{"compound": "zincblende zinc(II) selenide", "space_group": "#216", "system": "P substituting for Se (P_Se), net spin 0 μB at charge +1 and 1 μB at charge 0", "method": "DD-r²SCAN", "transition level ε(+/0) measured from the VBM [eV]": 0.24, "transition level ε(+/0) measured down from the CBM [eV]": 2.56}
{"compound": "InGaZnO4 (amorphous, surface OH: 6.9 nm⁻²)", "system": "gain peak (mostly the O-H stretch of hydrogen-bonded OH bonded to Ga and In) in the infrared difference spectrum (after less before, reacting groups only, field normal to the surface, 20 cm-1 line width) of the step O-AlCl2* + H2O → O-AlCl(OH)* + HCl (earlier: AlCl3 monomer binds at O-H and loses Cl as HCl), 1.2 nm² cell", "method": "r²SCAN+rVV10", "remark": "such values missed their lab check in r2SCAN+rVV10; one small patch, and a learned potential made the glass; noisy force constants; the product may have lower forms", "harmonic vibrational frequency [cm^-1]": 3247}
{"compound": "cubic boron nitride", "space_group": "#216", "system": "Co substituting for B (Co_B), charge 0, spin 1, about Cs symmetry", "method": "DD-PBE0 on HSE06 geometries", "total spin-up minus spin-down population of the B atoms [electrons]": 0.07, "total spin-up minus spin-down population of the Co atoms [electrons]": 1.61, "total spin-up minus spin-down population of the N atoms [electrons]": 0.32}
{"compound": "gaseous Mo(CH3O)2Cl2", "method": "ωB97X-D3(BJ)", "magnitude of the dipole moment [D]": 3.21}
{"compound": "amorphous HfF4 (a-HfF4)", "system": "ligand transfer F* + CCl4 → Cl* + CFCl3, which hands Cl to a top Hf atom (originally bonded to 6 F), 1.39 nm² cell", "method": "ωB97M-V//r²SCAN+rVV10", "remark": "not checked against measurements; one site of one small amorphous model", "adsorption energy of the reactant in the initial state, negative when bound [eV]": -0.49, "reaction energy ΔE = E(separated products) − E(separated reactants) [eV]": -0.04, "reaction energy from the separated reactants to the adsorbed products, before desorption [eV]": -0.31, "ΔE_des of the gaseous product [eV]": 0.27}
{"compound": "bare (111)-oriented gold surface", "system": "Cl atom (bonded to 3 Au of the surface) of the adsorbed product of the step TiCl4 → TiCl3* + Cl*, coverage 0.86 per nm²", "method": "r²SCAN on r²SCAN+rVV10 geometries", "remark": "the real surface's full reconstruction is left out; the product may have lower forms", "ground-state Bader charge of Cl [e]": -0.42, "net Bader charge of the core-ionized chlorine atom, core-hole charge included [e]": 0.02, "gain in QTAIM electron population of the adsorbate due to the core hole (exaggerates the charge transfer)": 0.60}
{"compound": "amorphous phase of In-Ga-Zn-O with 1:1:2 cation stoichiometry", "system": "O atom (bonded to 2 In and 1 Zn; 3.49 Å from the defect) at an O vacancy with one H 3.1 Å away (charge -1; as H on metal; the missing O was bonded to 1 In, 1 Ga and 2 Zn; the metals nearest to the vacant site are In at 1.7 Å, In at 2.1 Å, Zn at 2.2 Å, Ga at 2.7 Å and Zn at 3.2 Å)", "method": "r2SCAN", "remark": "such values missed their lab check; a learned potential made the glass; metals trap two of the electrons, and in HSE06 such forms are almost never as stable as charge +1; includes a lasting rearrangement of the glass", "¹⁷O quadrupolar coupling constant C_Q [MHz]": 2.78, "electric-field-gradient (EFG) asymmetry η": 0.08}
{"compound": "a single Mn adatom on Pt(100)", "method": "transition-state theory on r²SCAN+rVV10", "remark": "this method missed its lab check on barriers", "hopping rate per path in the easiest direction at 25 °C [s⁻¹]": 0.0024, "hopping rate per path in the easiest direction at 100 °C [s⁻¹]": 2.7, "hopping rate per path in the easiest direction at 250 °C [s⁻¹]": 8300, "hopping rate per path in the easiest direction at 400 °C [s⁻¹]": 710000}
{"compound": "a bilayer of ZrSSe (Se-Zr-S from the bottom) on ZrS2 in AbC AcB stacking", "system": "sites lettered from the bottom, anions in capitals, strained to a common lattice", "method": "optB86b-vdW", "remark": "not checked against measurements; sensitive to the choice of valence shells", "interlayer spacing d (between the facing atomic planes) [angstrom]": 3.040}
{"compound": "oxygen interstitial (O_i) in a-In-Ga-Zn-O with In:Ga:Zn = 1:3:6", "system": "at a site where it rests at charge 0 as a peroxide ion, with O bonded to Zn at 1.92 Å, Zn at 1.95 Å, Zn at 2.24 Å, and O bonded to Zn at 1.98 Å, Zn at 2.10 Å", "method": "HSE06", "remark": "a learned potential made the glass; not checked against measurements, and a related check on crystals missed; a single hole may be bound too weakly; one site in one model; includes a lasting rearrangement of the glass", "correlation energy U [eV]": 0.15}
{"compound": "(2×2)-O/Ru(0001), 0.25 ML in hcp hollow sites", "system": "band of the symmetric Ru-O stretch of O bonded to three Ru (4 modes per cell), 1.0 nm² cell", "method": "r²SCAN+rVV10", "remark": "such values missed their lab check in r2SCAN+rVV10", "intensity-weighted mean harmonic frequency [cm^-1]": 539}
{"compound": "B1 magnesia", "system": "vacancy on the O sublattice (V_O), net spin 0 μB at charge +2 and 1 μB at charge +1", "method": "HSE06", "remark": "such energies were too low in their lab check", "classical (Franck-Condon) emission energy for radiative electron capture at charge +2 [eV]": 2.72, "vertical electron photoionization energy of the defect in charge state +1 [eV]": 5.19, "vertical emission energy for radiative hole capture at charge state +1 [eV]": 1.35, "vertical excitation energy from the VBM to the defect level, initial charge state +2 [eV]": 3.82}